Relaxed structures from a DFT study of an O vacancy near the interface of SiO2 on Si(001) (model 3)

They can include metastable forms and reference structures, such as a clean host or a free molecule. Learned potentials proposed many of the starting structures, and made any amorphous part.

A reaction's end (H9NO68Si133), relaxed in r2SCAN:
211
Lattice="10.8886 0 0 0 10.8886 0 0.5359 0.1607 30.0152" pbc="T T T"
O 2.799 8.162 0.127
O 8.299 2.674 0.234
Si 4.37 4.087 0.601
Si 1.639 7.077 0.59
Si 3.927 9.28 0.595
Si 1.262 1.25 0.698
Si 7.225 1.525 0.738
Si 9.411 3.742 0.83
Si 7.433 7.343 0.773
Si 9.114 9.068 0.752
Si 2.798 5.385 1.837
Si 5.557 8.181 1.939
Si 2.821 10.894 1.943
Si 5.654 2.746 2.022
Si 8.307 5.486 1.972
Si 0.077 8.181 1.963
Si 8.272 10.82 2.09
Si 10.916 2.585 2.168
Si 4.212 1.362 3.311
Si 1.471 4.06 3.316
Si 4.201 6.734 3.258
Si 1.448 9.543 3.336
Si 6.961 4.128 3.389
Si 9.702 6.764 3.376
Si 6.82 9.539 3.409
Si 9.611 1.238 3.513
Si 2.839 8.13 4.636
Si 2.844 2.713 4.686
Si 0.151 5.408 4.739
Si 5.543 5.441 4.719
Si 8.266 8.143 4.691
Si 8.276 2.712 4.758
Si 0.134 10.822 4.81
Si 5.515 10.91 4.762
Si 1.491 1.352 6.09
Si 6.902 1.368 6.114
Si 4.196 4.069 6.078
Si 9.667 4.052 6.101
Si 1.508 6.792 6.071
Si 6.917 6.797 6.083
Si 4.161 9.496 6.065
Si 9.621 9.472 6.112
Si 8.288 5.421 7.436
Si 11.009 8.124 7.445
Si 5.55 8.164 7.441
Si 2.827 10.864 7.447
Si 5.552 2.727 7.463
Si 11.019 2.694 7.469
Si 2.853 5.435 7.454
Si 8.277 10.877 7.457
Si 9.644 1.34 8.839
Si 4.19 1.352 8.795
Si 1.497 4.06 8.816
Si 6.935 4.074 8.823
Si 4.212 6.799 8.833
Si 9.658 6.764 8.806
Si 1.462 9.505 8.812
Si 6.902 9.528 8.817
Si 8.279 8.134 10.135
Si 2.865 2.709 10.185
Si 8.284 2.714 10.205
Si 5.59 5.437 10.19
Si 11.019 5.405 10.17
Si 2.833 8.167 10.187
Si 5.539 10.912 10.168
Si 11.008 10.859 10.194
Si 1.51 1.338 11.538
Si 1.496 6.753 11.533
Si 9.616 9.476 11.512
Si 4.185 9.569 11.54
Si 6.872 1.38 11.561
Si 4.241 4.07 11.558
Si 9.67 4.072 11.565
Si 6.955 6.797 11.554
Si 10.953 8.066 12.849
Si 5.573 8.206 12.841
Si 8.205 10.825 12.831
Si 11.057 2.7 12.886
Si 2.91 5.44 12.914
Si 8.319 5.44 12.947
Si 5.566 2.759 13.01
Si 2.848 10.908 12.968
Si 9.589 1.303 14.085
Si 1.43 9.41 14.145
Si 4.282 6.877 14.244
Si 1.568 4.05 14.256
Si 6.881 9.505 14.286
Si 4.206 1.393 14.404
Si 6.967 4.153 14.38
Si 9.66 6.778 14.364
Si 10.886 10.74 15.388
Si 8.381 2.667 15.562
Si 11.109 5.385 15.629
Si 2.807 8.158 15.558
Si 5.777 5.763 15.705
Si 8.26 8.182 15.683
Si 5.576 10.881 15.713
Si 3.068 2.973 15.778
O 1.088 0.88 16.062
Si 10.128 3.628 16.81
Si 7.266 1.138 16.949
Si 4.229 4.626 16.913
Si 1.79 6.555 16.949
Si 3.996 9.604 16.937
Si 9.413 9.759 16.923
Si 0.845 1.984 17.223
O 2.358 2.582 17.263
Si 6.935 7.125 17.337
O 3.018 5.6 17.479
O 8.354 10.902 17.465
H 3.087 10.541 17.658
O 5.029 3.997 18.187
H 9.774 4.001 18.192
O 6.75 1.977 18.253
O 1.082 7.21 18.269
O 9.998 9.002 18.258
Si 5.385 8.53 18.447
O 0.333 1.146 18.516
O 7.616 4.439 18.834
Si 6.357 3.412 18.894
Si 10.633 7.712 19.015
O 9.575 6.476 19.085
Si 8.008 5.983 19.236
O 5.989 9.859 19.248
O 4.854 7.544 19.665
Si 11.021 1.326 20.105
O 5.96 3.169 20.426
O 9.439 1.374 20.519
O 0.818 2.723 20.477
O 11.063 8.252 20.49
Si 5.679 10.506 20.705
O 4.69 0.882 20.769
O 7.703 6.111 20.821
O 0.825 10.907 20.806
O 3.356 3.097 21.004
H 7.432 8.525 21.109
O 7.114 0.12 21.259
Si 4.791 2.435 21.255
O 1.65 5.092 21.266
Si 4.625 7.734 21.27
Si 11.033 9.575 21.429
Si 1.851 3.477 21.457
Si 8.645 0.468 21.604
O 3.073 7.398 21.59
O 5.008 9.302 21.59
O 9.471 9.961 21.651
N 7.57 8.235 22.072
O 5.528 6.76 22.186
Si 2.317 6.15 22.295
H 8.539 8.464 22.267
Si 7.123 6.322 22.393
H 7.005 8.853 22.649
O 5.265 2.574 22.792
O 6.99 4.685 22.819
O 1.464 2.941 22.931
O 0.755 9.206 22.872
O 8.666 1.137 23.059
O 3.4 5.255 23.098
O 1.245 6.69 23.368
H 1.868 3.32 23.719
Si 6.199 3.578 23.678
O 9.781 7.64 23.931
Si 0.467 7.992 23.917
Si 8.018 1.239 24.535
Si 8.373 6.999 24.506
O 7.132 2.59 24.577
Si 3.826 5.119 24.64
O 5.232 4.357 24.721
O 7.158 10.758 24.844
O 2.635 4.213 25.283
O 3.939 6.589 25.287
O 0.989 8.413 25.382
O 8.743 5.732 25.48
O 7.809 8.252 25.467
O 9.251 1.394 25.571
H 2.532 10.412 25.576
O 5.337 8.842 25.718
Si 6.831 9.497 25.847
O 0.692 2.66 26.176
Si 4.434 7.66 26.394
Si 1.925 9.325 26.353
Si 1.981 3.54 26.6
Si 10.092 2.212 26.68
O 9.289 3.581 27.032
Si 8.927 5.168 26.983
O 3.105 8.38 26.983
O 3.098 2.593 27.285
O 6.925 10.14 27.349
O 5.271 4.115 27.405
O 5.282 6.813 27.502
O 1.012 9.962 27.526
O 1.597 4.745 27.597
O 5.346 1.398 27.721
O 10.14 5.997 27.701
O 7.539 5.409 27.773
O 10.292 1.182 27.921
Si 4.543 2.78 27.984
Si 5.956 5.44 28.064
Si 6.149 0.176 28.442
Si 0.542 5.501 28.556
Si 10.966 10.745 28.583
O 9.868 9.711 29.189
O 1.344 6.705 29.281
O 5.112 10.119 29.261
O 7.21 0.877 29.441
H 7.685 7.267 29.354
O 4.38 3.079 29.573
O 10.887 4.423 29.621
H 2.307 2.344 29.704
O 5.713 5.344 29.674
O 0.924 0.29 29.888

A reaction's end (H9NO68Si133), relaxed in r2SCAN:
211
Lattice="10.8886 0 0 0 10.8886 0 0.5359 0.1607 30.0152" pbc="T T T"
O 2.865 8.22 0.187
O 8.388 2.751 0.277
Si 1.322 1.28 0.741
Si 4.407 4.151 0.698
Si 1.718 7.136 0.672
Si 9.176 9.13 0.74
Si 3.969 9.35 0.674
Si 7.285 1.65 0.828
Si 7.494 7.399 0.767
Si 9.532 3.775 0.891
Si 2.841 5.438 1.915
Si 2.861 0.051 2.013
Si 8.383 5.543 1.963
Si 0.12 8.245 1.988
Si 5.62 8.222 1.955
Si 5.707 2.827 2.107
Si 8.32 10.871 2.095
Si 0.086 2.585 2.237
Si 4.26 6.787 3.292
Si 4.261 1.411 3.352
Si 1.514 4.088 3.356
Si 7.034 4.209 3.42
Si 9.748 6.816 3.387
Si 1.482 9.587 3.379
Si 6.873 9.583 3.415
Si 9.644 1.257 3.554
Si 2.885 2.749 4.717
Si 0.179 5.441 4.748
Si 5.594 5.492 4.743
Si 2.876 8.165 4.655
Si 8.305 8.182 4.696
Si 5.558 0.05 4.772
Si 8.313 2.75 4.773
Si 0.163 10.848 4.847
Si 1.524 1.385 6.102
Si 6.934 1.399 6.116
Si 4.239 4.106 6.084
Si 9.7 4.085 6.108
Si 1.54 6.817 6.072
Si 6.955 6.844 6.092
Si 4.196 9.53 6.07
Si 9.648 9.494 6.126
Si 8.31 5.447 7.426
Si 2.878 5.457 7.448
Si 0.142 8.136 7.44
Si 5.574 8.194 7.439
Si 2.853 10.887 7.442
Si 0.155 2.72 7.467
Si 5.575 2.747 7.457
Si 8.298 10.899 7.453
Si 4.209 1.373 8.782
Si 9.664 1.358 8.82
Si 1.52 4.079 8.804
Si 6.955 4.094 8.798
Si 4.232 6.82 8.812
Si 9.674 6.78 8.794
Si 1.482 9.52 8.788
Si 6.921 9.552 8.808
Si 11.023 5.41 10.143
Si 8.288 8.145 10.114
Si 5.549 10.926 10.145
Si 2.874 2.718 10.164
Si 8.294 2.726 10.169
Si 5.598 5.443 10.153
Si 2.842 8.176 10.154
Si 11.022 10.866 10.16
Si 1.512 1.338 11.501
Si 6.883 1.395 11.519
Si 4.251 4.08 11.518
Si 9.674 4.069 11.528
Si 1.496 6.761 11.484
Si 6.956 6.795 11.511
Si 9.63 9.488 11.475
Si 4.184 9.577 11.497
Si 11.043 2.681 12.842
Si 10.96 8.067 12.801
Si 5.555 8.192 12.776
Si 8.22 10.844 12.777
Si 2.888 5.433 12.851
Si 8.31 5.426 12.893
Si 2.839 10.902 12.924
Si 5.567 2.757 12.959
Si 9.587 1.3 14.072
Si 1.422 9.41 14.107
Si 1.554 4.027 14.184
Si 4.228 6.879 14.163
Si 6.881 9.503 14.173
Si 4.199 1.387 14.336
Si 6.962 4.134 14.325
Si 9.66 6.761 14.283
Si 10.873 10.713 15.367
Si 8.367 2.66 15.546
Si 11.094 5.357 15.542
Si 2.788 8.156 15.525
Si 8.251 8.18 15.548
Si 5.705 5.733 15.57
Si 5.573 10.852 15.597
Si 3.039 2.946 15.707
O 1.077 0.808 16.095
Si 10.143 3.608 16.76
Si 4.179 4.607 16.819
Si 7.236 1.073 16.859
Si 1.748 6.525 16.874
Si 4.007 9.621 16.862
Si 9.381 9.703 16.863
Si 6.854 7.125 17.092
Si 0.84 1.961 17.207
O 2.353 2.561 17.204
O 2.979 5.578 17.4
O 8.33 10.855 17.392
H 3.117 10.58 17.574
O 4.954 3.939 18.082
O 6.606 1.841 18.15
H 9.883 4.014 18.155
O 0.981 7.102 18.191
O 9.935 8.92 18.193
O 7.591 4.268 18.419
Si 5.387 8.533 18.358
O 11.211 1.204 18.542
Si 6.299 3.323 18.721
Si 7.872 5.856 18.784
O 9.426 6.382 18.942
Si 10.522 7.593 18.928
O 6.048 9.798 19.205
O 4.729 7.559 19.51
Si 10.958 1.212 20.133
O 7.134 5.945 20.201
O 5.96 3.143 20.282
O 10.966 8.053 20.421
O 9.37 1.205 20.519
O 4.703 0.84 20.636
O 0.761 2.551 20.686
Si 5.677 10.441 20.656
O 0.688 10.706 20.706
O 3.348 3.039 20.89
Si 4.798 2.388 21.114
Si 4.602 7.716 21.125
Si 10.884 9.382 21.345
O 7.04 10.958 21.341
O 1.645 4.963 21.388
Si 1.886 3.346 21.52
O 3.087 7.292 21.525
O 4.912 9.275 21.494
Si 8.606 0.262 21.607
O 9.305 9.692 21.567
Si 7.106 6.066 21.838
H 8.389 6.732 22.04
O 5.658 6.837 21.978
Si 2.34 6.093 22.317
O 7.023 4.581 22.538
O 5.254 2.556 22.664
O 0.704 9.125 22.77
O 1.72 2.799 23.03
O 8.799 0.903 23.073
O 3.499 5.305 23.131
O 1.276 6.67 23.39
Si 6.253 3.526 23.494
H 2.15 3.245 23.765
Si 0.537 8.007 23.921
H 6.545 7.683 23.957
O 9.851 7.724 24.132
N 7.18 6.928 24.174
O 7.247 2.582 24.353
Si 8.14 1.243 24.5
O 5.403 4.373 24.601
Si 3.994 5.16 24.648
H 6.64 6.189 24.607
O 7.264 10.845 25.004
Si 8.597 7.313 25.052
O 4.214 6.619 25.308
O 1.189 8.501 25.31
O 2.827 4.276 25.351
O 9.342 1.551 25.534
H 2.666 10.534 25.618
O 8.983 5.917 25.78
O 5.625 8.857 25.832
O 8.249 8.581 26.03
O 0.769 2.774 26.13
Si 7.03 9.659 26.093
Si 2.074 9.399 26.334
Si 4.623 7.717 26.434
Si 2.028 3.66 26.614
Si 10.2 2.287 26.676
O 3.273 8.456 26.932
O 9.418 3.634 27.154
Si 9.013 5.203 27.221
O 3.054 2.707 27.416
O 5.218 4.23 27.457
O 1.557 4.9 27.527
O 1.129 9.955 27.527
O 6.976 10.34 27.549
O 5.387 6.892 27.611
O 5.313 1.515 27.775
O 10.428 1.202 27.862
O 7.553 5.345 27.878
Si 4.518 2.889 28.066
O 10.108 6.04 28.086
Si 5.982 5.488 28.164
Si 6.122 0.352 28.572
Si 11.082 10.773 28.562
Si 0.634 5.533 28.688
O 9.961 9.769 29.18
O 1.476 6.731 29.354
H 7.718 7.332 29.353
O 5.096 10.266 29.357
O 7.16 1.088 29.546
O 4.414 3.162 29.658
O 11.137 4.373 29.74
H 2.38 2.414 29.8
O 5.746 5.406 29.768
O 1.034 0.335 29.865

A reaction's end (H9NO68Si133), relaxed in r2SCAN:
211
Lattice="10.8886 0 0 0 10.8886 0 0.5359 0.1607 30.0152" pbc="T T T"
O 2.765 8.171 0.12
O 8.268 2.688 0.237
Si 4.4 4.079 0.596
Si 1.604 7.077 0.563
Si 3.883 9.291 0.607
Si 1.271 1.276 0.693
Si 9.114 9.095 0.738
Si 7.212 1.539 0.777
Si 9.379 3.775 0.794
Si 7.429 7.367 0.757
Si 2.798 5.389 1.799
Si 5.546 8.196 1.922
Si 2.8 0.015 1.961
Si 8.291 5.507 1.966
Si 0.065 8.189 1.956
Si 10.902 2.618 2.131
Si 5.646 2.753 2.057
Si 8.277 10.831 2.099
Si 4.195 6.74 3.237
Si 4.203 1.362 3.325
Si 1.472 4.069 3.292
Si 1.432 9.546 3.34
Si 6.958 4.146 3.398
Si 9.694 6.772 3.371
Si 6.816 9.544 3.402
Si 9.618 1.264 3.5
Si 2.837 8.133 4.626
Si 2.833 2.722 4.682
Si 0.153 5.414 4.723
Si 5.533 5.455 4.715
Si 8.26 8.149 4.687
Si 8.279 2.724 4.754
Si 0.127 10.837 4.806
Si 5.516 10.91 4.764
Si 1.49 1.356 6.09
Si 6.905 1.373 6.108
Si 4.193 4.075 6.072
Si 9.673 4.058 6.095
Si 1.51 6.794 6.062
Si 6.914 6.802 6.081
Si 4.162 9.494 6.061
Si 9.617 9.48 6.105
Si 2.853 5.439 7.45
Si 8.291 5.423 7.429
Si 11.011 8.129 7.433
Si 5.55 8.165 7.441
Si 2.83 10.865 7.441
Si 5.554 2.731 7.455
Si 11.019 2.698 7.468
Si 8.277 10.881 7.455
Si 9.648 1.339 8.837
Si 4.197 1.35 8.788
Si 1.502 4.06 8.813
Si 6.941 4.072 8.818
Si 4.216 6.796 8.831
Si 9.664 6.765 8.797
Si 1.467 9.503 8.806
Si 6.906 9.528 8.814
Si 8.286 8.132 10.127
Si 2.871 2.705 10.177
Si 8.288 2.71 10.204
Si 5.596 5.433 10.187
Si 11.026 5.406 10.165
Si 2.84 8.165 10.184
Si 5.544 10.91 10.165
Si 11.014 10.856 10.188
Si 1.521 1.33 11.53
Si 1.507 6.749 11.531
Si 6.967 6.793 11.547
Si 9.623 9.471 11.505
Si 4.194 9.563 11.539
Si 6.878 1.371 11.562
Si 4.249 4.059 11.552
Si 9.681 4.067 11.559
Si 10.967 8.067 12.844
Si 5.588 8.201 12.838
Si 8.214 10.814 12.83
Si 11.071 2.689 12.876
Si 2.922 5.43 12.91
Si 8.331 5.433 12.938
Si 5.567 2.746 13.01
Si 2.859 10.903 12.968
Si 9.607 1.287 14.076
Si 1.443 9.409 14.146
Si 1.584 4.032 14.249
Si 4.305 6.863 14.236
Si 6.892 9.497 14.293
Si 4.213 1.377 14.418
Si 6.979 4.136 14.363
Si 9.677 6.772 14.35
Si 10.898 10.734 15.397
Si 8.389 2.648 15.541
Si 2.825 8.142 15.541
Si 11.12 5.368 15.608
Si 5.802 5.738 15.696
Si 8.281 8.167 15.678
Si 5.587 10.867 15.732
Si 3.072 2.957 15.792
O 1.077 0.88 16.096
Si 10.113 3.633 16.795
Si 4.255 4.608 16.912
Si 1.812 6.529 16.917
Si 4.017 9.559 16.944
Si 9.425 9.744 16.925
Si 7.287 1.136 16.957
Si 0.829 1.996 17.245
O 2.345 2.591 17.277
Si 6.981 7.082 17.33
O 3.044 5.588 17.462
O 8.371 10.893 17.47
H 3.11 10.482 17.687
O 5.064 4.01 18.197
H 9.696 4.024 18.156
O 1.095 7.176 18.229
O 10.019 8.977 18.249
O 6.807 2.004 18.258
Si 5.43 8.472 18.429
O 11.196 1.179 18.547
Si 6.354 3.397 18.948
O 7.595 4.45 19.041
Si 10.667 7.688 18.997
O 9.604 6.457 19.105
O 6.003 9.817 19.218
Si 8.034 6.01 19.301
O 4.955 7.463 19.656
Si 10.977 1.335 20.137
O 5.87 3.062 20.436
O 11.165 8.218 20.449
O 0.745 2.738 20.536
O 9.399 1.375 20.564
O 4.619 0.754 20.734
Si 5.69 10.439 20.679
O 0.762 10.905 20.824
O 7.795 6.274 20.912
O 3.288 2.985 21.034
O 7.071 0.16 21.236
Si 4.713 2.296 21.25
O 1.689 5.079 21.286
Si 4.742 7.657 21.258
Si 10.98 9.531 21.375
O 9.375 9.82 21.421
Si 1.813 3.46 21.5
Si 8.622 0.367 21.562
O 3.19 7.338 21.575
O 5.118 9.215 21.598
O 5.675 6.733 22.205
H 7.982 8.554 22.217
Si 2.38 6.138 22.298
Si 7.151 6.007 22.431
O 6.955 4.402 22.683
O 5.185 2.387 22.798
O 0.661 9.222 22.846
O 1.418 2.971 22.986
O 8.704 0.841 23.101
O 3.457 5.232 23.103
H 6.628 8.799 23.114
N 7.635 8.678 23.164
O 1.33 6.738 23.353
H 8.025 9.55 23.494
Si 6.155 3.375 23.648
H 1.841 3.344 23.767
O 9.819 7.57 23.938
Si 0.468 7.993 23.897
Si 8.299 7.129 24.366
O 7.145 2.442 24.518
Si 8.075 1.127 24.567
Si 3.887 5.08 24.643
O 5.265 4.251 24.676
O 7.216 10.701 25.022
O 2.676 4.222 25.302
O 8.626 5.761 25.337
O 4.067 6.542 25.289
O 0.993 8.457 25.346
O 9.332 1.387 25.537
O 7.803 8.152 25.643
H 2.605 10.396 25.605
O 5.342 8.84 25.803
Si 6.859 9.423 25.999
O 0.732 2.679 26.179
Si 1.937 9.321 26.346
Si 4.444 7.629 26.432
Si 2.017 3.551 26.62
Si 10.118 2.25 26.653
Si 8.913 5.221 26.828
O 9.287 3.621 26.907
O 3.072 8.31 26.965
O 3.135 2.597 27.291
O 5.311 4.115 27.394
O 10.173 6.016 27.529
O 1.015 9.984 27.502
O 6.938 10.069 27.492
O 1.627 4.746 27.625
O 5.268 6.803 27.569
O 5.39 1.394 27.699
O 7.573 5.436 27.724
O 10.3 1.228 27.911
Si 4.589 2.777 27.975
Si 6.004 5.435 28.066
Si 6.131 0.175 28.493
Si 11.394 5.53 28.488
Si 10.978 10.781 28.561
O 9.88 9.754 29.182
O 1.286 6.729 29.257
H 7.696 7.274 29.338
O 5.032 10.168 29.279
O 7.168 0.878 29.505
O 10.779 4.477 29.542
O 4.436 3.062 29.566
H 2.352 2.379 29.726
O 5.793 5.306 29.68
O 0.958 0.324 29.852

A reaction's end (H9NO68Si133), relaxed in r2SCAN:
211
Lattice="10.8886 0 0 0 10.8886 0 0.5359 0.1607 30.0152" pbc="T T T"
O 2.856 8.21 0.182
O 8.362 2.736 0.253
Si 1.715 7.112 0.648
Si 1.334 1.298 0.705
Si 4.441 4.113 0.683
Si 7.508 7.403 0.742
Si 9.217 9.12 0.701
Si 3.959 9.345 0.66
Si 7.287 1.609 0.805
Si 9.496 3.777 0.856
Si 2.857 5.415 1.88
Si 5.625 8.22 1.93
Si 2.848 0.048 1.998
Si 8.368 5.54 1.954
Si 0.128 8.222 1.981
Si 5.712 2.785 2.102
Si 8.346 10.851 2.072
Si 0.07 2.586 2.195
Si 4.252 1.395 3.349
Si 1.512 4.078 3.326
Si 4.262 6.78 3.268
Si 7.024 4.195 3.408
Si 9.741 6.805 3.38
Si 1.477 9.581 3.368
Si 6.883 9.576 3.395
Si 9.646 1.259 3.535
Si 2.877 8.16 4.639
Si 2.877 2.744 4.707
Si 0.181 5.432 4.732
Si 5.586 5.485 4.732
Si 8.302 8.175 4.692
Si 5.562 0.04 4.76
Si 8.312 2.746 4.762
Si 0.159 10.848 4.837
Si 1.518 1.383 6.101
Si 6.929 1.4 6.108
Si 4.228 4.106 6.079
Si 9.698 4.081 6.1
Si 1.536 6.816 6.06
Si 6.948 6.838 6.09
Si 4.195 9.525 6.059
Si 9.642 9.497 6.121
Si 8.307 5.444 7.426
Si 2.87 5.461 7.445
Si 0.14 8.138 7.435
Si 5.565 8.193 7.437
Si 2.852 10.885 7.438
Si 0.147 2.721 7.469
Si 5.57 2.748 7.453
Si 8.291 10.902 7.452
Si 4.204 1.376 8.782
Si 9.653 1.364 8.825
Si 1.508 4.089 8.806
Si 6.946 4.096 8.805
Si 4.218 6.83 8.816
Si 9.67 6.783 8.793
Si 1.478 9.523 8.791
Si 6.91 9.556 8.807
Si 8.279 8.151 10.109
Si 2.868 2.728 10.16
Si 8.283 2.73 10.186
Si 11.018 5.421 10.159
Si 5.589 5.46 10.155
Si 2.828 8.18 10.173
Si 5.54 10.929 10.155
Si 11.015 10.872 10.162
Si 1.505 1.354 11.5
Si 6.868 1.397 11.54
Si 4.231 4.105 11.514
Si 9.662 4.084 11.544
Si 1.477 6.774 11.522
Si 6.949 6.811 11.519
Si 9.617 9.492 11.472
Si 4.174 9.583 11.515
Si 11.043 2.697 12.85
Si 10.921 8.084 12.832
Si 5.555 8.205 12.801
Si 8.215 10.836 12.79
Si 2.881 5.442 12.884
Si 8.298 5.448 12.912
Si 2.824 10.919 12.931
Si 5.545 2.795 12.952
Si 9.593 1.3 14.064
Si 1.391 9.439 14.117
Si 1.53 4.045 14.223
Si 4.245 6.881 14.196
Si 6.883 9.505 14.213
Si 4.173 1.441 14.323
Si 6.945 4.153 14.335
Si 9.619 6.782 14.34
Si 10.835 10.721 15.407
Si 8.373 2.673 15.51
Si 2.773 8.177 15.498
Si 11.068 5.378 15.589
Si 5.706 5.724 15.644
Si 5.596 10.951 15.551
Si 8.182 8.154 15.661
Si 3 2.951 15.752
O 0.981 0.822 16.202
Si 3.978 9.75 16.708
Si 10.081 3.632 16.801
Si 7.246 1.144 16.871
Si 4.156 4.602 16.867
Si 1.745 6.565 16.888
Si 9.337 9.711 16.907
O 2.301 2.575 17.245
Si 0.783 1.984 17.311
Si 6.791 7.099 17.264
O 2.949 5.585 17.41
O 8.301 10.892 17.417
H 3.095 10.678 17.465
O 6.676 1.978 18.145
H 9.613 4.024 18.143
O 4.917 3.987 18.168
O 0.994 7.174 18.197
Si 5.209 8.604 18.226
O 9.927 8.97 18.251
O 11.22 1.257 18.683
Si 6.198 3.33 18.889
O 9.459 6.395 18.895
Si 10.53 7.624 18.949
O 7.427 4.402 18.972
Si 7.885 5.977 19.121
O 4.171 7.752 19.181
O 5.898 9.748 19.208
Si 10.823 1.144 20.242
O 5.702 2.866 20.34
O 9.205 1.033 20.47
O 10.95 8.01 20.464
O 7.664 6.316 20.707
Si 5.547 10.197 20.731
Si 4.264 7.489 20.771
O 0.565 10.647 20.826
O 4.508 0.547 20.868
O 0.505 2.469 20.956
O 3.126 2.783 21.018
O 5.173 6.172 20.99
Si 4.584 2.134 21.241
O 2.81 7.168 21.395
O 4.922 8.851 21.433
Si 10.783 9.291 21.434
O 6.904 10.74 21.412
O 9.189 9.542 21.589
Si 8.477 10.992 21.598
Si 1.722 3.177 21.743
O 1.524 4.806 21.694
Si 6.543 5.942 21.844
O 6.768 4.434 22.426
Si 2.308 6.02 22.423
O 5.089 2.379 22.769
O 0.514 9.034 22.891
O 8.738 0.804 23.024
O 3.594 5.352 23.148
O 1.658 2.601 23.246
N 6.442 6.918 23.208
H 6.22 7.898 23.202
Si 6.124 3.394 23.501
O 1.46 6.737 23.601
H 8.79 7.518 23.703
H 2.099 3.085 23.952
H 6.798 6.595 24.089
Si 0.973 8.174 24.17
O 7.231 2.522 24.287
Si 8.127 1.19 24.458
O 5.365 4.252 24.652
Si 4.01 5.123 24.685
O 2.055 9.033 24.998
O 7.247 10.815 24.999
Si 9.136 7.477 25.118
O 10.692 7.879 25.245
O 2.795 4.233 25.31
O 9.366 1.518 25.442
O 4.178 6.523 25.459
O 8.862 5.957 25.664
O 5.682 8.73 25.744
O 8.269 8.553 25.977
Si 7.034 9.594 26.048
O 0.815 2.71 26.134
H 3.235 10.852 26.257
Si 4.702 7.654 26.489
Si 2.47 9.62 26.46
Si 10.213 2.247 26.6
Si 2.065 3.611 26.61
O 9.442 3.626 26.999
Si 9.037 5.195 27.09
O 3.444 8.468 27.105
O 3.126 2.671 27.379
O 1.193 9.962 27.418
O 5.284 4.212 27.456
O 6.938 10.24 27.523
O 1.629 4.837 27.555
O 5.527 6.87 27.646
O 5.387 1.498 27.742
O 10.401 1.151 27.788
O 7.645 5.281 27.886
O 10.184 6.037 27.883
Si 4.582 2.865 28.041
Si 6.077 5.444 28.175
Si 6.138 0.302 28.545
Si 11.139 10.758 28.48
Si 0.64 5.525 28.625
O 10.058 9.735 29.142
O 1.456 6.722 29.331
H 7.743 7.319 29.328
O 5.071 10.272 29.343
O 7.197 1.004 29.528
O 4.465 3.123 29.635
O 11.047 4.401 29.675
O 1.109 0.373 29.751
H 2.414 2.48 29.828
O 5.83 5.349 29.778
